Computed values

Q: What does r2SCAN+rVV10 give for Sn_W+V_S defect complex in free-standing 2H-WS₂ single layer (remark: not checked against measurements)?
A: The E_bind (positive means attraction) for neutral pair from neutral constituents is 1.25 eV.

Q: What does r2SCAN with a full core hole give for an O atom (neighbours Ga at 1.96 Å (which has 4 O), In at 2.11 Å (5 O), In at 2.16 Å (5 O), In at 2.65 Å (6 O); 1.96 Å from the defect) at an O vacancy (charge +2; the missing O was bonded to 3 In and 1 Ga; nearest metals In at 2.2 Å, In at 2.3 Å, In at 2.4 Å, Ga at 2.4 Å and In at 3.1 Å) in In-Ga-Zn oxide (amorphous, 4:1:1 metal atomic ratio) (convolved with a 1 eV broadening function, energies calibrated on the observed peak of ZnO) (remark: not checked against measurements; a learned potential made the glass)?
A: The O K-edge absorption intensity at the top of peak 1 of 3 (as a cross section) is 1.26 Mb, the O K-edge absorption cross section at the 2nd of 3 peaks is 0.56 Mb and the O K-edge XANES peak cross-section (peak 3 of 3) is 0.47 Mb.

Task: estimate the harmonic transition-state theory on r2SCAN+rVV10//rev-vdW-DF2 result for the dissociation of CH₃CH₂CH₃* into CH₃CH₂CH₂* and H* on the Si-terminated HfSi(210) surface (lattice parameters b < c < a) (remark: the same calculation in rev-vdW-DF2 missed its lab check on barriers).
Answer: log₁₀ of the forward rate constant kf (s⁻¹) at 200 °C 1.6, log₁₀ of the forward rate constant kf (s⁻¹) at 300 °C 3.4, log₁₀ of the forward rate constant kf (s⁻¹) at 400 °C 4.7, log10 of the reverse rate coefficient in s⁻¹ per surface site at 300 °C, for unit coverages of the reacting species 8.8 and log₁₀ of the surface reaction probability per collision from the gas phase at 300 °C -7.6

Task: estimate the rev-vdW-DF2//r2SCAN+rVV10 result for the etch step (*Si)3Si(CH3) + H2O(g) → (*Si)3Si(OH) + CH4(g) (H2O replacing CH3) on Si(111), with one CH3 on each top Si atom (in-plane supercell area: 1.15 nm2) (remark: r2SCAN+rVV10 missed its lab check on barriers).
Answer: Ea from the adsorbed state 2.61 eV, ΔETS (relative to the separated reactants) 2.51 eV, reverse barrier from the adsorbed products 3.52 eV and largest cumulative energy rise from any state to a later one on the reaction and desorption pathway 2.61 eV